boundary diffusion of the substitutional-S/Ir-site-vacancy pair along the Σ3 (111) symmetric tilt boundary with [1-10] tilt axis in CsCl-type IrAl / PBEsol (remark: not checked against measurements) / point-defect segregation energy from bulk IrAl (negative if exothermic) -1.48 eV